DFT results

With LDA, we obtain for γ-TiAl [P4/mmm] (+2.4% biaxial strain in the (100) plane) (remark: without LO-TO splitting) a highest Γ-point phonon frequency of 295 1/cm.